First-principles data

[PET-OMat-S (machine-learned potential)] Ga4InAs5 in R3m, #160: VRH shear modulus G = 33.30 GPa, aggregate Young's modulus Y (VRH) = 83.34 GPa, single-crystal elastic constant C11 = 104.5 GPa, single-crystal elastic constant C12 = 33.15 GPa, single-crystal elastic constant C13 = 27.76 GPa, single-crystal elastic constant C33 = 116.4 GPa
[SevenNet-l3i5 (machine-learned potential)] Ta4LiNaK2O12 in Amm2, #38: VRH shear modulus G = 82.19 GPa, aggregate Young's modulus Y (VRH) = 208.7 GPa, ω_max(Γ) of the simulation cell = 915.4 cm-1
[DFT-PBE] Na3KTe2 in P-4m2, #115: VRH shear modulus G = 7.81 GPa, aggregate Young's modulus Y (VRH) = 20.37 GPa, ω_max(Γ) of the simulation cell = 178.5 cm-1, excess enthalpy over a mechanical mixture of Fm-3m K2Te and Fm-3m Na2Te = 28.98 meV/atom, polycrystalline Poisson's ratio ν (Hill average) = 0.303, polycrystalline longitudinal sound velocity = 3.161 km s⁻¹
[PET-MAD-S 1.6 (machine-learned potential)] Hg2SeS in P-4m2, #115: VRH shear modulus G = 13.24 GPa, aggregate Young's modulus Y (VRH) = 36.51 GPa, excess enthalpy over a mechanical mixture of F-43m HgSe and F-43m HgS = 4.938 meV/atom, polycrystalline Poisson's ratio ν (Hill average) = 0.378, polycrystalline longitudinal sound velocity = 2.980 km s⁻¹, vt (polycrystal) = 1.319 km s⁻¹
[bond-order (force field)] Cd4TeSe3 in P-43m, #215: VRH shear modulus G = 16.28 GPa, aggregate Young's modulus Y (VRH) = 43.22 GPa, excess enthalpy over a mechanical mixture of F-43m CdTe and F-43m CdSe = 4.681 meV/atom, polycrystalline Poisson's ratio ν (Hill average) = 0.328, polycrystalline longitudinal sound velocity = 3.305 km s⁻¹, vt (polycrystal) = 1.674 km s⁻¹
[r2SCAN+rVV10] NiRuGeSi in P2_1, #4: VRH shear modulus G = 93.48 GPa, aggregate Young's modulus Y (VRH) = 243.2 GPa, polycrystalline Poisson's ratio ν (Hill average) = 0.301
[SevenNet-0 (machine-learned potential)] Ba3Sn2RuO9 in P-3m1: VRH shear modulus G = 69.71 GPa, aggregate Young's modulus Y (VRH) = 178.8 GPa, ω_max(Γ) of the simulation cell = 686.6 cm-1, excess enthalpy over a mechanical mixture of Pm-3m BaSnO3 and Pm-3m BaRuO3 = 23.51 meV/atom
[DFT-PBE] AlInSe3 in R32, #155 (remark: doubtful): VRH shear modulus G = 23.51 GPa, aggregate Young's modulus Y (VRH) = 62.84 GPa, single-crystal elastic constant C11 = 103.2 GPa, single-crystal elastic constant C12 = 56.75 GPa, single-crystal elastic constant C13 = 38.82 GPa, single-crystal elastic constant C33 = 103.7 GPa
[MACE-MPA-0 (machine-learned potential)] ZnCd2MgS4 in P3m1, #156: VRH shear modulus G = 17.84 GPa, aggregate Young's modulus Y (VRH) = 48.26 GPa, single-crystal elastic constant C11 = 78.64 GPa, single-crystal elastic constant C12 = 44.88 GPa, single-crystal elastic constant C13 = 36.71 GPa, single-crystal elastic constant C33 = 98.12 GPa
[PET-MAD-S 1.6 (machine-learned potential)] In2Sc4AlYN8 in C2/m, #12: VRH shear modulus G = 121.0 GPa, aggregate Young's modulus Y (VRH) = 300.8 GPa, ω_max(Γ) of the simulation cell = 681.8 cm-1, excess enthalpy over a mechanical mixture of P2/m YSc2InN4 and P2/m AlSc2InN4 = 30.43 meV/atom, polycrystalline Poisson's ratio ν (Hill average) = 0.243, polycrystalline longitudinal sound velocity = 7.957 km s⁻¹
[MACE-MPA-0 (machine-learned potential)] Hf3Zr2N5 in R-3m: VRH shear modulus G = 130.5 GPa, aggregate Young's modulus Y (VRH) = 335.9 GPa, single-crystal elastic constant C11 = 434.8 GPa, single-crystal elastic constant C12 = 171.9 GPa, single-crystal elastic constant C13 = 191.4 GPa, single-crystal elastic constant C33 = 392.7 GPa
[DFT-PBEsol] Mg2Cl3Br in P-6m2, #187: VRH shear modulus G = 9.10 GPa, aggregate Young's modulus Y (VRH) = 25.16 GPa, single-crystal elastic constant C11 = 39.10 GPa, single-crystal elastic constant C12 = 37.06 GPa, single-crystal elastic constant C13 = 12.24 GPa
[PET-OMAD-S+D3(BJ) (machine-learned potential)] InSbSeTe2 in R3m, #160: VRH shear modulus G = 17.86 GPa, aggregate Young's modulus Y (VRH) = 48.20 GPa, single-crystal elastic constant C11 = 79.00 GPa, single-crystal elastic constant C12 = 39.07 GPa, single-crystal elastic constant C13 = 42.11 GPa, single-crystal elastic constant C33 = 75.95 GPa
[PET-OMAD-S (machine-learned potential)] Hf2Zr2CN3 in I4/mmm, #139: VRH shear modulus G = 153.7 GPa, aggregate Young's modulus Y (VRH) = 380.8 GPa, ω_max(Γ) of the simulation cell = 595.4 cm-1, excess enthalpy over a mechanical mixture of P4/mmm ZrHfN2 and P4/mmm ZrHfC2 = -40.93 meV/atom
[PET-OMat-S (machine-learned potential)] L10 PdNi: VRH shear modulus G = 65.74 GPa, aggregate Young's modulus Y (VRH) = 175.3 GPa, single-crystal elastic constant C11 = 267.0 GPa, single-crystal elastic constant C12 = 106.7 GPa, single-crystal elastic constant C13 = 154.4 GPa, single-crystal elastic constant C33 = 211.2 GPa
[PET-MAD-S 1.6 (machine-learned potential)] Th2Zn in I4/mcm: VRH shear modulus G = 26.35 GPa, aggregate Young's modulus Y (VRH) = 69.74 GPa, single-crystal elastic constant C11 = 100.3 GPa, single-crystal elastic constant C12 = 59.76 GPa, single-crystal elastic constant C13 = 46.42 GPa, single-crystal elastic constant C33 = 89.99 GPa